Task: estimate the PBE0-D3(BJ) result for the gas-phase reaction SbMe2(SiH3) → SbMe2 + SiH3.
Answer: Sb-Si bond distance to the departing ligand in the reactant complex 2.570 Å, total bond order to the leaving ligand (Wiberg-Mayer analysis) 0.99, relaxed bond force constant k_relaxed for the bond that dissociates 138 N/m, Q_Bader(L), L = leaving ligand, reactant geometry -0.02 e and vertical electronic dissociation energy (unrelaxed fragments) 252 kJ mol⁻¹

Q: What does rev-vdW-DF2 give for adsorbed Ir(C2H4) on Ir(111) with preadsorbed I at 3.9 atoms/nm² (lateral cell area: 1.03 nm²) (remark: this method missed its lab check on clean surfaces)?
A: The formation energy E_f with respect to solid iridium and gaseous CH4 and H2 is 2.17 eV and the adsorption energy penalty vs. the clean surface (positive = weaker binding) is 0.06 eV.